Crystal	Symmetry	Case	Method	Remark	Result
In₂Ti₂O₇	No. 12	Al replacing Ti (AlTi)	r²SCAN with HSE06 band edges	-	unpaired electron count at charge +2 1; unpaired electron count at charge +1 0.00; unpaired electron count at charge 0 1; unpaired electron count at charge -1 0.00
HgGa₄Sb₄Te	No. 160	Co replacing Ga (CoGa), Wyckoff position 3a (0, 0, 0.2)	r²SCAN+rVV10 with HSE06 band edges	further charges may be stable	unpaired electron count at charge -1 3